Computed values

Q: What does r2SCAN give for Zr2TiIr9 [P4/mmm]?
A: The absorptive part of the interband relative permittivity at 0.5 eV is 55, the absorptive part of the interband relative permittivity at 0.75 eV is 32, the absorptive part of the interband relative permittivity at 1 eV is 33, the absorptive part of the interband relative permittivity at 1.25 eV is 43, the absorptive part of the interband relative permittivity at 1.5 eV is 24 and the absorptive part of the interband relative permittivity at 2 eV is 21.